Calculated properties

- La₆ZnSiC₂ (P4/mmm): DFT (PBEsol) density 6.010 g/cm³, ⟨d_NN⟩ 2.748 angstrom, cell length a 5.081 angstrom, lattice parameter c 10.18 angstrom, avg. NN distance at the Si site (12 neighbors) 3.569 angstrom